{"formula": "Mg6CoMnO8", "sg": "P4/mmm", "xc": "r2SCAN+U", "isochoric specific heat capacity (298 K) [J/(g K)]": 0.791}